Computed values

When the FeSc3C4(010) surface (space group Immm) (6.5 Å film) is calculated with HSE06 hybrid DFT (remark: doubtful), the work function is 4.05 eV. We ran DFT (PBEsol) on In2Te (space group C2/m) and found that its density of states within about 0.2 eV of the Fermi energy is 0.241 states/eV per atom. We ran DFT-LDA on the NiCa6As2(10-10) surface (space group P-62m) (13.6 Å film) and found that its work function is 2.45 eV. We ran DFT-LDA on Si4SeS3 (space group P1) and found that its calculated VBM–CBM gap is 0.15 eV. We ran SevenNet-0 (machine-learned potential) on Co4Ir2Fe (space group Amm2) and found that its transverse elastic wave velocity in the polycrystal is 2.159 km s⁻¹ and its Debye temperature (elastic) is 316.1 K. When the (010) surface of Rh3GeBi2 (space group Cmc21) (10.1 Å film) is calculated with DFT (PBEsol) (remark: doubtful: the cell, or its vacuum, may be too small for this result), the density of states within about 0.2 eV of the Fermi energy is 0.542 states/eV per atom. When the neutral Ti self-interstitial (Ti(i)) in Sn2PtTi6 (space group P-62m) (27-atom cell) is calculated with HLE17, the density of states within about 0.4 eV of the Fermi energy is 1.262 states/eV per atom. We ran r²SCAN+D3(BJ)-ATM on the neutral Ga self-interstitial (Ga(i)) in Ga4In4P3As5 (space group P3m1) (48-atom cell, from the pure elements) and found that its formation energy E_f is 2.30 eV. When BaCaMnTe3 (space group Cmcm) is calculated with r²SCAN+rVV10 (remark: not the ground state), the maximum spin magnetic moment on a single atom is 4.446 μ_B. We ran r2SCAN meta-GGA on the AuPd2Ba(11-20) surface (space group R-3m) (9.2 Å film) and found that its mean nearest-neighbour distance is 2.766 Å, its slab thickness between the outermost nuclei is 7.036 Å and its minimum atomic pair distance r_min is 2.690 Å. When Al6Zn2Rh (space group P31m) is calculated with r2SCAN meta-GGA, the lattice parameter a is 7.112 Å and the lattice constant c is 3.135 Å. We ran r2SCAN meta-GGA on Sb at the Sn position (Sb(Sn)) (site 3 of 4) in Sn4Ge11Si (space group P3m1) (1 in 12) and found that its density of states within about 0.4 eV of the Fermi energy is 0.179 states/eV per atom. We ran mBEEF on Al3AgCo2 (space group P4/mmm) and found that its density of states within about 0.4 eV of the Fermi energy is 0.425 states/eV per atom. When a thin (001)-oriented layer of NbTi2Ge6 (about 14 Å thick ({0001} on the underlying hexagonal axes), with Mo for the outermost Ti) is calculated with HISS, the calculated VBM–CBM gap is 0.00 eV. When Br at the S position (Br(S)) (next to 1 Ag, 1 Cd and 2 In) in InCd2AgS4 (space group Cm) (1 in 16) is calculated with r²SCAN+SOC (remark: doubtful: it includes the strain energy of another functional's geometry), the substitutional energy is 0.94 eV. We ran PBEsol+DMFT on Pt2Nb3Ti3 (space group R32) and found that its calculated VBM–CBM gap is 0.00 eV. When a thin (001)-oriented layer of PtNi2F8 (about 8 Å thick (on the ordered crystal's own axes), with H for the outermost F) is calculated with r2SCAN meta-GGA, the total magnetic moment per atom is 0.36 Bohr magnetons per atom. When the HfGe(001) surface (space group Fm-3m) (5.4 Å film) is calculated with HSE06 hybrid DFT (remark: doubtful), the work function is 4.51 eV. We ran DFT-LDA on the AlMnSi(001) surface (space group P4/nmm) (17.1 Å film) (remark: doubtful: it includes the strain energy of another functional's geometry) and found that its surface energy per unit area is 1.88 J m⁻². We ran optB88-vdW on a neutral vacancy on the Se sublattice (V(Se)) (next to 2 Hf and 1 Sn) in a sheet of Sn2HfS2Se4 (27-atom cell, from the pure elements) (remark: doubtful: it includes the strain energy of another functional's geometry) and found that its formation energy E_f is 1.39 eV. We ran PBEsol+DMFT on a neutral Cr-on-Sb antisite (Cr(Sb)) in MnCrSb2O8 (space group Cmmm) (24-atom cell) (remark: not the ground state) and found that its largest local d moment surviving at long times in the paramagnet is 3.009 μ_B and its maximum equal-time d-shell moment is 3.161 μ_B. When MoOI2Cl2 (space group P1) is calculated with r²SCAN+rVV10, the mean atomic volume is 26.7 Å³/atom. When Cu at the Zn position (Cu(Zn)) in ZnLaC (space group C2/m) (1 in 8) is calculated with r2SCAN meta-GGA, the density of states within about 0.4 eV of the Fermi energy is 0.671 states/eV per atom. When the A-type lanthanum sesquioxide(10-11) surface (5.9 Å film) is calculated with SevenNet-0 (machine-learned potential), the surface energy per unit area is 0.73 J m⁻².